Calculated properties

When Ba3ZrSn2O9 in P4/mmm is calculated with DFT (PBEsol), the volume is 14.2 A^3/atom.